Calculated properties

optB88-vdW run on Mg3N2 (R-3c) finished: cell volume per atom = 12.5 Å^3/atom
SCAN run on MgScNO (P4/mmm), under uniaxial strain of +2.4% in the [001] direction finished: cell volume per atom = 10.7 Å^3/atom
DFT (PBEsol) run on CoAuSn4 (P4/mmm) finished: cell volume per atom = 21.8 Å^3/atom
HSE06 hybrid DFT run on Cu5Au (P2/m) finished: cell volume per atom = 13.0 Å^3/atom